First-principles data

Formula & Case & Functional & Remark & Hole optical mass [m0] & Intraband plasma frequency [eV] \\
\hline
C-doped AlP (F-43m, 6.25% of P sites substituted, 1.5×10²¹ cm⁻³) & neutral dopants arranged periodically, fixed undoped r2SCAN cell, without spin-orbit interaction & r2SCAN & the same calculation in HSE06 missed its lab check & 0.679 & 1.76 \\
Be-doped AlAs (F-43m, 6.25% of Al sites substituted, 1.4×10²¹ cm⁻³) & neutral dopants arranged periodically, fixed undoped r2SCAN cell, without spin-orbit interaction & HSE06 on r2SCAN geometries & this method missed its lab check & 0.545 & 1.86 \\
AlP (F-43m) with Cd on 6.25% of the Al sites (1.5×10²¹ cm⁻³) & periodic array of neutral dopants, at the undoped r2SCAN lattice, no spin-orbit coupling & r2SCAN & the same calculation in HSE06 missed its lab check; the mass is rough, as the band is strongly mixed & 0.709 & 1.72 \\
2H-MoSe2 (P63/mmc) with Sb on 2.08% of the Se sites (6.7×10²⁰ cm⁻³) & bulk layered crystal, periodic array of neutral dopants, at the undoped r2SCAN+rVV10 lattice, no spin-orbit coupling & LAK on r2SCAN+rVV10 geometries & the same calculation in HSE06 missed its lab check; the sampled k-points may miss some valleys & 1.11 & 0.915 \\
hexagonal 2H-WSe2 (P63/mmc) with Se sites 1% occupied by P (3.2×10²⁰ dopants/cm³) & layered bulk crystal, periodic neutral dopants, pristine r2SCAN+rVV10 cell, no SOC & LAK on r2SCAN+rVV10 geometries & the same calculation in HSE06 missed its lab check; the mass is rough, as the band is strongly mixed; the sampled k-points may miss some valleys & 0.913 & 0.698 \\
heavily beryllium-doped silicon (Fd-3m, 3.12% of sites substituted, 1.5×10²¹ cm⁻³) & neutral dopants arranged periodically, fixed undoped r2SCAN cell, without spin-orbit interaction & LAK on r2SCAN geometries & the same calculation in HSE06 missed its lab check; the band is ill-defined at some k-points & 0.461 & 3.04 \\
hexagonal 2H-WS2 (P63/mmc) with S sites 1% occupied by Sb (3.7×10²⁰ dopants/cm³) & layered bulk crystal, periodic neutral dopants, pristine r2SCAN+rVV10 cell, no SOC & LAK on r2SCAN+rVV10 geometries & the same calculation in HSE06 missed its lab check & 0.741 & 0.827 \\
Si3Ge (P-4m2) containing 1.5×10²¹ Tl atoms/cm³ in place of 4.17% of the Si atoms & ordered alloy, neutral dopant supercell, mm2 site bonded to 2 Si and 2 Ge, cell not relaxed after doping (undoped r2SCAN lattice), no spin-orbit & LAK on r2SCAN geometries & the same calculation in HSE06 missed its lab check; another form is close in energy, and other methods may prefer it; the band is ill-defined at some k-points; the mass is rough, as the band is strongly mixed & 0.403 & 2.27 \\
BP (F-43m) with Be on 3.12% of the B sites (1.3×10²¹ cm⁻³) & periodic array of neutral dopants, at the undoped r2SCAN lattice, no spin-orbit coupling & LAK on r2SCAN geometries & the same calculation in HSE06 missed its lab check & 0.429 & 2.07 \\
AlSb (F-43m) with Zn on 1.56% of the Al sites (2.7×10²⁰ cm⁻³) & periodic array of neutral dopants, at the undoped r2SCAN+rVV10 lattice, no spin-orbit coupling & LAK on r2SCAN geometries & the same calculation in HSE06 missed its lab check & 0.420 & 0.937 \\
BAs (F-43m) with Be on 3.12% of the B sites (1.1×10²¹ cm⁻³) & periodic array of neutral dopants, at the undoped r2SCAN lattice, no spin-orbit coupling & HSE06 on r2SCAN geometries & this method missed its lab check & 0.354 & 2.11 \\